Computed values

Crystal; System; Theory; Remark; Result
gaseous HfMeCl; name: chloro(methyl)hafnium; ωB97X-D3(BJ); -; "d(Hf–C) 2.160 angstrom; d(Hf–Cl) 2.331 angstrom; θ(C–Hf–Cl) 133 °"
transition state of the gas-phase reaction Hf(CH3)2Cp2 + Si(NH2)4 → Hf(CH3)(NH2)Cp2 + Si(CH3)(NH2)3; "singlet path; second reactant: a molecular model of an amino group; surface modeled: silicon nitride"; ωB97X-D3(BJ); another of the model's groups binds in the highest saddle, which may lie too low; "length of the Hf-C bond being cleaved 2.55 angstrom; Mayer bond order of the breaking Hf–C bond 0.64; length of the Si-N bond being cleaved 1.78 angstrom; Mayer bond order of the breaking Si–N bond 0.98; bond-forming Hf···N distance 2.37 angstrom; Mayer bond order of the developing hafnium–nitrogen bond 0.51"
the gas-phase reaction Hf(CH3)2Cp2 + Si(OH)(CH3)(OSiH3)2 → Hf(OSi(CH3)(OSiH3)2)(CH3)2Cp + CpH; "second reactant: a molecular model of a silanol beside a methyl; surface modeled: a low-k organosilicate"; ωB97X-D3(BJ); -; "bond length r(Hf–C) (reactant 1, reacting bond) 2.50 angstrom; Hf–C Mayer bond order in the first reactant (reacting bond) 1.67; Hf Hirshfeld charge (first reactant) 0.53 e; r(H-O) for the reacting bond of reactant 2 0.96 angstrom; Mayer bond order of the second reactant's reacting hydrogen–oxygen bond 0.93"
transition state of the gas-phase reaction Hf(MeCp)2(CH3)2 + cyclo[NHSiH2NHSiH2] → Hf(cyclo[NSiH2NHSiH2])(MeCp)(CH3)2 + MeCpH; "singlet path; second reactant: a molecular model of a silazane ring of two Si; surface modeled: silicon nitride; MeCpH: 1-methylcyclopentadiene"; ωB97X-D3(BJ); -; "length of the Hf-C bond being cleaved 2.74 angstrom; Mayer bond order of the breaking Hf–C bond 0.57; length of the H-N bond being cleaved 1.40 angstrom; Mayer bond order of the breaking H–N bond 0.28; bond-forming Hf···N distance 2.19 angstrom; Mayer bond order of the developing hafnium–nitrogen bond 0.63"
transition state of the gas-phase reaction Hf(MeCp)2(CH3)2 + cyclo[NHSiH2NHSiH2] → Hf(cyclo[NSiH2NHSiH2])(MeCp)2(CH3) + CH4; "singlet path; second reactant: a molecular model of a silazane ring of two Si; surface modeled: silicon nitride"; ωB97X-D3(BJ); -; "length of the Hf-C bond being cleaved 2.62 angstrom; Mayer bond order of the breaking Hf–C bond 0.66; length of the H-N bond being cleaved 1.21 angstrom; Mayer bond order of the breaking H–N bond 0.37; bond-forming Hf···N distance 2.30 angstrom; Mayer bond order of the developing hafnium–nitrogen bond 0.47"
the gas-phase reaction Hf(MeCp)2(CH3)2 + Si(O)(OSiH3)2 → Hf(OSi(CH3)(OSiH3)2)(MeCp)2(CH3); "second reactant: a molecular model of a silanone, which is an Si=O; surface modeled: silica"; ωB97X-D3(BJ); -; "product Hf-C distance for the bond that was broken 4.55 angstrom; product Mayer bond order for the broken hafnium–carbon bond 0.00; r_Hf–O (new bond, product geometry) 1.98 angstrom; MBO of the newly formed Hf–O bond in the product 0.89; r_Si–C (new bond, product geometry) 1.85 angstrom; MBO of the newly formed Si–C bond in the product 1.23"
gaseous Hf(CF3)Cl3; -; PBE0-D3(BJ); -; "central-atom-to-ligand Hf-C distance 2.272 angstrom; central-atom-to-ligand Hf-Cl distance 2.295 angstrom; intrinsic atomic orbital (IAO) charge of the central Hf atom 1.25 e; Bader charge of the central Hf atom 2.39 e"
the transition state of the gas-phase reaction HfCpCl3 + cyclo[OSiH2OSiH2] → Hf(OSiH2OSiH2(cyclo[CHCHCHCHCH]))Cl3; "singlet path; second reactant: a molecular model of a siloxane ring of two Si; surface modeled: silica"; ωB97X-D3(BJ); -; "length of the Hf-C bond being cleaved 2.49 angstrom; Mayer bond order of the breaking Hf–C bond 0.84; length of the Si-O bond being cleaved 1.88 angstrom; Mayer bond order of the breaking Si–O bond 0.60; bond-forming Hf···O distance 2.07 angstrom; Mayer bond order of the developing hafnium–oxygen bond 0.61"
the reactant complex of the gas-phase reaction HfCp2Cl2 + B(OH)(OSiH3)2 → Hf(OB(OSiH3)2)CpCl2 + CpH; "singlet; second reactant: a molecular model of boron's hydroxyl; surface modeled: silica"; ωB97X-D3(BJ); -; "scissile Hf–C bond distance 2.48 angstrom; Mayer bond order of the reaction's scissile Hf–C bond 1.85; scissile H–O bond distance 0.97 angstrom; Mayer bond order of the reaction's scissile H–O bond 0.87; d(Hf–O) for the bond formed by the reaction 4.39 angstrom; MBO(Hf–O) for the bond formed during the reaction 0.00"
transition state of the gas-phase reaction Hf(CH3)2Cp2 + cyclo[NHSiH2NHSiH2] → Hf(NHSiH2NHSiH2(cyclo[CHCHCHCHCH]))(CH3)2Cp; "singlet path; second reactant: a molecular model of a silazane ring of two Si; surface modeled: silicon nitride"; ωB97X-D3(BJ); another of the model's groups binds in the highest saddle, which may lie too low; "length of the Hf-C bond being cleaved 2.71 angstrom; Mayer bond order of the breaking Hf–C bond 0.49; length of the Si-N bond being cleaved 1.87 angstrom; Mayer bond order of the breaking Si–N bond 0.76; bond-forming Hf···N distance 2.24 angstrom; Mayer bond order of the developing hafnium–nitrogen bond 0.53"
transition state of the gas-phase reaction HfCpCl3 + HOSiH2OSiH2OH → Hf(OSiH2OSiH2OH)Cl3 + CpH; "singlet path, step 1 of 2; path: direct proton transfer from the second OH; second reactant: a molecular model of a pair of neighbouring silanols; surface modeled: silica"; ωB97X-D3(BJ); -; "scissile Hf–C bond distance 2.64 angstrom; Mayer bond order of the reaction's scissile Hf–C bond 0.58; H-O distance (shorter bond that the reaction breaks) 0.98 Å; H-O Mayer bond order (shorter bond that the reaction breaks) 0.86; H-O distance (longer bond that the reaction breaks) 1.23 Å; H-O Mayer bond order (longer bond that the reaction breaks) 0.35"
gas-phase reaction Hf(CH3O)3Cp + cyclo[NHSiH2NHSiH2] → Hf(NHSiH2NHSiH2(cyclo[CHCHCHCHCH]))(CH3O)3; "second reactant: a molecular model of a silazane ring of two Si; surface modeled: silicon nitride"; ωB97X-D3(BJ); the new group bends back onto the metal, which a surface may not allow; "product Hf-C distance for the bond that was broken 5.22 angstrom; product Mayer bond order for the broken hafnium–carbon bond 0.00; r_Hf–N (new bond, product geometry) 2.11 angstrom; MBO of the newly formed Hf–N bond in the product 0.87; r_Si–C (new bond, product geometry) 1.91 angstrom; MBO of the newly formed Si–C bond in the product 0.90"
transition state of the gas-phase reaction Hf(CH3)2Cp2 + SiH3NHSiH3 → Hf(N(SiH3)2)(CH3)Cp2 + CH4; "singlet path; second reactant: a molecular model of an imide bridge; surface modeled: silicon nitride"; ωB97X-D3(BJ); -; "length of the Hf-C bond being cleaved 2.57 angstrom; Mayer bond order of the breaking Hf–C bond 0.67; length of the H-N bond being cleaved 1.22 angstrom; Mayer bond order of the breaking H–N bond 0.37; bond-forming Hf···N distance 2.40 angstrom; Mayer bond order of the developing hafnium–nitrogen bond 0.37"
gaseous HfPh4; -; PBE0-D3(BJ); -; "central-atom-to-ligand Hf-C distance 2.192 angstrom; intrinsic atomic orbital (IAO) charge of the central Hf atom 1.41 e; Bader charge of the central Hf atom 2.30 e"
gaseous Hf(CH2SiMe3)Cl3; name: trichloro(trimethylsilylmethyl)hafnium; ωB97X-D3(BJ); -; "centre-to-ligand Hf–C distance 2.149 angstrom; centre-to-ligand Hf–Cl distance 2.333 angstrom; smallest carbon–hafnium–chlorine angle 106 °; max. bond angle C-Hf-Cl 108 °; smallest ∠(Cl–Hf–Cl) 111 °; maximum Cl–Hf–Cl valence angle 114 °"
the reactant complex of the gas-phase reaction Hf(CH3O)3Cp + HOSiH2OSiH2OH → Hf(OSiH2OSiH2OH)(CH3O)3 + CpH; "singlet; path: direct proton transfer from the second OH; second reactant: a molecular model of a pair of neighbouring silanols; surface modeled: silica"; ωB97X-D3(BJ); -; "scissile Hf–C bond distance 2.52 angstrom; Mayer bond order of the reaction's scissile Hf–C bond 1.69; H-O distance (shorter bond that the reaction breaks) 0.96 Å; H-O Mayer bond order (shorter bond that the reaction breaks) 0.91; H-O distance (longer bond that the reaction breaks) 0.97 Å; H-O Mayer bond order (longer bond that the reaction breaks) 0.89"
transition state of the gas-phase reaction Hf(CH3)2Cp2 + B(OH)(OSiH3)2 → Hf(OB(OSiH3)2)(CH3)2Cp + CpH; "singlet path; second reactant: a molecular model of boron's hydroxyl; surface modeled: silica"; ωB97X-D3(BJ); -; "length of the Hf-C bond being cleaved 2.62 angstrom; Mayer bond order of the breaking Hf–C bond 0.68; length of the H-O bond being cleaved 1.25 angstrom; Mayer bond order of the breaking H–O bond 0.32; bond-forming Hf···O distance 2.15 angstrom; Mayer bond order of the developing hafnium–oxygen bond 0.47"
gas-phase reaction Hf(N(CH3)2)3Cp + Si(OH)(NH2)3 → Hf(OSi(NH2)3)(N(CH3)2)3 + CpH; "second reactant: a molecular model of a silanol on nitride; surface modeled: silicon nitride"; ωB97X-D3(BJ); -; "bond length r(Hf–C) (reactant 1, reacting bond) 2.51 angstrom; Hf–C Mayer bond order in the first reactant (reacting bond) 1.60; Hf Hirshfeld charge (first reactant) 0.63 e; r(H-O) for the reacting bond of reactant 2 0.96 angstrom; Mayer bond order of the second reactant's reacting hydrogen–oxygen bond 0.94"
transition state of the gas-phase reaction Hf(CH3)2Cp2 + Si(OH)(OSiH3)3 → Hf(OSi(OSiH3)3)(CH3)2Cp + CpH; "singlet path; second reactant: a molecular model of a lone silanol; surface modeled: silica"; ωB97X-D3(BJ); -; "length of the Hf-C bond being cleaved 2.63 angstrom; Mayer bond order of the breaking Hf–C bond 0.66; length of the H-O bond being cleaved 1.24 angstrom; Mayer bond order of the breaking H–O bond 0.33; bond-forming Hf···O distance 2.14 angstrom; Mayer bond order of the developing hafnium–oxygen bond 0.50"
gaseous HfPhCl3; name: trichloro(phenyl)hafnium; ωB97X-D3(BJ); -; "centre-to-ligand Hf–C distance 2.171 angstrom; centre-to-ligand Hf–Cl distance 2.328 angstrom; smallest carbon–hafnium–chlorine angle 106 °; max. bond angle C-Hf-Cl 107 °; smallest ∠(Cl–Hf–Cl) 111 °; maximum Cl–Hf–Cl valence angle 113 °"
gaseous Hf(CF3)(OMe)3; name: trimethoxo(trifluoromethyl)hafnium; ωB97X-D3(BJ); -; "centre-to-ligand Hf–C distance 2.321 angstrom; centre-to-ligand Hf–O distance 1.913 angstrom; smallest carbon–hafnium–oxygen angle 104 °; max. bond angle C-Hf-O 105 °; bond angle ∠(O–Hf–O) 114 °"
transition state of the gas-phase reaction Hf(CH3)2Cp2 + HOSiH2OSiH2OH → Hf(OSiH2OSiH2OH)(CH3)Cp2 + CH4; "singlet path; second reactant: a molecular model of a pair of neighbouring silanols; surface modeled: silica"; ωB97X-D3(BJ); -; "length of the Hf-C bond being cleaved 2.52 angstrom; Mayer bond order of the breaking Hf–C bond 0.71; length of the H-O bond being cleaved 1.07 angstrom; Mayer bond order of the breaking H–O bond 0.57; bond-forming Hf···O distance 2.29 angstrom; Mayer bond order of the developing hafnium–oxygen bond 0.40"
gas-phase reaction Hf(CH3)2Cp2 + Si(OH)(OSiH3)3 → Hf(CH3)Cp2(OH) + Si(CH3)(OSiH3)3; "second reactant: a molecular model of a lone silanol; surface modeled: silica"; ωB97X-D3(BJ); -; "bond length r(Hf–C) (reactant 1, reacting bond) 2.25 angstrom; Hf–C Mayer bond order in the first reactant (reacting bond) 1.07; Hf Hirshfeld charge (first reactant) 0.53 e; r(Si-O) for the reacting bond of reactant 2 1.63 angstrom; Mayer bond order of the second reactant's reacting silicon–oxygen bond 1.34; net atomic charge of the reacting Si in reactant 2 by Hirshfeld partitioning 0.61 e"
gas-phase reaction Hf(CH3)2Cp2 + Si(OH)(NH2)3 → Hf(OSi(NH2)3)(CH3)Cp2 + CH4; "second reactant: a molecular model of a silanol on nitride; surface modeled: silicon nitride"; ωB97X-D3(BJ); -; "bond length r(Hf–C) (reactant 1, reacting bond) 2.25 angstrom; Hf–C Mayer bond order in the first reactant (reacting bond) 1.07; Hf Hirshfeld charge (first reactant) 0.53 e; r(H-O) for the reacting bond of reactant 2 0.96 angstrom; Mayer bond order of the second reactant's reacting hydrogen–oxygen bond 0.94"
gas-phase reaction Hf(CH3)2Cp2 + Si(OH)2(OSiH3)2 → Hf(OSi(OH)(OSiH3)2)(CH3)2Cp + CpH; "second reactant: a molecular model of a geminal silanol; surface modeled: silica"; ωB97X-D3(BJ); -; "bond length r(Hf–C) (reactant 1, reacting bond) 2.50 angstrom; Hf–C Mayer bond order in the first reactant (reacting bond) 1.67; Hf Hirshfeld charge (first reactant) 0.53 e; r(H-O) for the reacting bond of reactant 2 0.96 angstrom; Mayer bond order of the second reactant's reacting hydrogen–oxygen bond 0.93"
reactant complex of the gas-phase reaction Hf(CH3O)3Cp + Si(OH)(CH3)(OSiH3)2 → Hf(OSi(CH3)(OSiH3)2)(CH3O)3 + CpH; "singlet; second reactant: a molecular model of a silanol beside a methyl; surface modeled: a low-k organosilicate"; ωB97X-D3(BJ); -; "scissile Hf–C bond distance 2.51 angstrom; Mayer bond order of the reaction's scissile Hf–C bond 1.67; scissile H–O bond distance 0.98 angstrom; Mayer bond order of the reaction's scissile H–O bond 0.83; d(Hf–O) for the bond formed by the reaction 2.35 angstrom; MBO(Hf–O) for the bond formed during the reaction 0.38"
gaseous HfMeCl3⁻; doublet, anion of: trichloro(methyl)hafnium; ωB97X-D3(BJ); -; "d(Hf–C) 2.248 angstrom; centre-to-ligand Hf–Cl distance 2.439 angstrom; smallest carbon–hafnium–chlorine angle 94 °; max. bond angle C-Hf-Cl 135 °; smallest ∠(Cl–Hf–Cl) 99 °; maximum Cl–Hf–Cl valence angle 147 °"
reactant complex of the gas-phase reaction Hf(N(CH3)2)3Cp + Si(NH2)4 → Hf(NHSi(NH2)3)(N(CH3)2)3 + CpH; "singlet; second reactant: a molecular model of an amino group; surface modeled: silicon nitride"; ωB97X-D3(BJ); -; "scissile Hf–C bond distance 2.51 angstrom; Mayer bond order of the reaction's scissile Hf–C bond 1.66; scissile H–N bond distance 1.01 angstrom; Mayer bond order of the reaction's scissile H–N bond 0.90; d(Hf–N) for the bond formed by the reaction 3.58 angstrom; MBO(Hf–N) for the bond formed during the reaction 0.08"
the gas-phase reaction Hf(CH3)2Cp2 + HOSiH2OSiH2OH → Hf(OSiH2OSiH2OH)(CH3)Cp2 + CH4; "second reactant: a molecular model of a pair of neighbouring silanols; surface modeled: silica"; ωB97X-D3(BJ); -; "bond length r(Hf–C) (reactant 1, reacting bond) 2.25 angstrom; Hf–C Mayer bond order in the first reactant (reacting bond) 1.07; Hf Hirshfeld charge (first reactant) 0.53 e; H-O distance (shorter reacting bond in the second reactant) 0.96 Å; H-O Mayer bond order (shorter reacting bond in the second reactant) 0.94; H-O distance (longer reacting bond in the second reactant) 0.97 Å"
transition state of the gas-phase reaction HfCp2Cl2 + B(OH)(OSiH3)2 → Hf(OB(OSiH3)2)CpCl2 + CpH; "singlet path; second reactant: a molecular model of boron's hydroxyl; surface modeled: silica"; ωB97X-D3(BJ); -; "length of the Hf-C bond being cleaved 2.55 angstrom; Mayer bond order of the breaking Hf–C bond 0.75; length of the H-O bond being cleaved 1.27 angstrom; Mayer bond order of the breaking H–O bond 0.30; bond-forming Hf···O distance 2.11 angstrom; Mayer bond order of the developing hafnium–oxygen bond 0.57"
gas-phase reaction Hf(CH3O)(MeCp)2(CH3) + cyclo[CH2SiH2CH2SiH2] → Hf(CH2SiH2CH2SiH2CH3)(CH3O)(MeCp)2; "second reactant: a molecular model of a carbosilane ring of two Si; surface modeled: a low-k organosilicate"; ωB97X-D3(BJ); -; "bond length r(Hf–C) (reactant 1, reacting bond) 2.27 angstrom; Hf–C Mayer bond order in the first reactant (reacting bond) 1.07; Hf Hirshfeld charge (first reactant) 0.56 e; r(Si-C) for the reacting bond of reactant 2 1.89 angstrom; Mayer bond order of the second reactant's reacting silicon–carbon bond 1.03; net atomic charge of the reacting Si in reactant 2 by Hirshfeld partitioning 0.34 e"
the gas-phase reaction Hf(CH3O)(MeCp)2(CH3) + cyclo[OSiH2OSiH2] → Hf(OSiH2OSiH2CH3)(CH3O)(MeCp)2; "second reactant: a molecular model of a siloxane ring of two Si; surface modeled: silica"; ωB97X-D3(BJ); -; "product Hf-C distance for the bond that was broken 4.39 angstrom; product Mayer bond order for the broken hafnium–carbon bond 0.00; r_Hf–O (new bond, product geometry) 2.00 angstrom; MBO of the newly formed Hf–O bond in the product 0.87; r_Si–C (new bond, product geometry) 1.86 angstrom; MBO of the newly formed Si–C bond in the product 1.11"